## AlN, N-on-Al antisite defect (N_{Al}), q = +3, S = 1/2, approximate Cs symmetry
DD-PBE0 on HSE06 geometries results
net spin on all the Al atoms: 0.01 electrons
net spin on all the N atoms: 0.99 electrons